First-principles data

Pd3AuB (Pm-3m) by DFT-r2SCAN → reflectance at 450 nm 58 %, reflectance at 550 nm 65 %, reflectance at 633 nm 65 %, reflectance at 650 nm 64 %
cubic Sr₃Fe₂Ge₃O₁₂ (Ia-3d) by r²SCAN+U → enthalpy of formation -2.4 eV per atom
orthorhombic chromium iron carbide CrFe₂C (Pnma) by DFT-r2SCAN → volume 10 Å3/atom
triclinic C₇H₆BFO₂ (P-1) by DFT-HSE06 → computed min. direct gap 5.16 eV, computed E_g (with SOC) 4.99 eV
orthorhombic magnesium copper silicide Mg₆CuSi (Amm2) by DFT-r2SCAN → Cu 3d electron count per atom (filled states) 9.9, Cu 3d-band center vs. E_F (occupied states) -3.15 eV, Si 3p electron count per atom (filled states) 4.3, Si 3p-band center vs. E_F (occupied states) -2.81 eV
orthorhombic Zr₆CoNi intermetallic (Amm2) by DFT-r2SCAN → modulus of rigidity 38.0 GPa, tensile modulus 102 GPa, Poisson coefficient 0.34, crystal density 6.97 g/cc, modulus of hydrostatic compression 107 GPa, elastic anisotropy index Aᵁ 0.15
monoclinic lithium uranium vanadium sulfide Li₂UV₂S₆ (C2/m) by DFT-r2SCAN → computed energy band gap 0.4 eV
monoclinic Mn(CO₃)₂ (P2₁/c) by r²SCAN+U → elastic stiffness constant C44 62.6 GPa, elastic stiffness constant C55 79.4 GPa, elastic stiffness constant C66 31.2 GPa, elastic stiffness constant C15 9.2 GPa, elastic stiffness constant C25 -4.8 GPa, elastic stiffness constant C35 4.3 GPa